compound; system; theory; remark; ΔE_rxn [eV]
single oxygen vacancy near the interface between (100)-oriented orthorhombic Hf₀.₅Zr₀.₅O₂ and the amorphous Al₂O₃ beneath it; 5.9 Å into the orthorhombic Hf0.5Zr0.5O2 from interface 1, total charge 0, reaction: among the atoms of the O vacancy + H2, a step that breaks Zr-H and Hf-H and forms Hf-H; RPBE; "one path at one site in one model; the start was held apart, and is no minimum; not checked against measurements"; -0.81